DFT results

PBEsol gives a neutral Cl-on-Co antisite defect in a sheet of CoCl3 (supercell size: 32 atoms) a conduction band minimum below the vacuum level of 6.3 eV. MS-PBEl predicts that the (110) surface of FrInO2 (space group I-42d) (6.7 Å film) has a conduction band minimum below the vacuum level of 2.5 eV. HSE06 gives the (010) surface of BaCuBiTe3 (space group P21/m) (8.8 Å film) a conduction band minimum below the vacuum level of 3.1 eV. LDA gives the (010) surface of wolframite-type ScNbO4 (space group P2/c) (5.7 Å film) a conduction band minimum below the vacuum level of 4.1 eV. r2SCAN predicts that the (010) surface of BiSrO2Br (space group P2_1/m) (10.6 Å thick film) has a conduction band minimum below the vacuum level of 1.9 eV. HSE06 gives the (100) surface of BaS3 (space group Aea2) (10.3 Å thick film) a conduction band minimum below the vacuum level of 2.7 eV. HSEsol gives the (001) surface of Ni4ZnO5 (space group Immm) (14.6 Å film) (remark: not the ground state; doubtful: this k-mesh is coarse for a metal) a conduction band minimum below the vacuum level of 3.4 eV. HSE06 predicts that the (001) surface of Mo4AlS8 (space group I-4m2) (14.5 Å film) (remark: doubtful) has a conduction band minimum below the vacuum level of 5.1 eV. PBEsol predicts that the (110) surface of In2TeS (space group Pmn2_1) (12.5 Å thick film) has a conduction band minimum below the vacuum level of 4.1 eV. vdW-DF3-opt2 gives an isolated sheet of Ge2Bi2Se5 a conduction band minimum below the vacuum level of 5.1 eV. PBEsol gives the (010) surface of In5AsSb4 (space group Imm2) (11.4 Å film) a conduction band minimum below the vacuum level of 4.1 eV. HSE06 predicts that the (010) surface of WMnAl2O8 (space group Cmmm) (9.7 Å thick film) has a conduction band minimum below the vacuum level of 6.2 eV.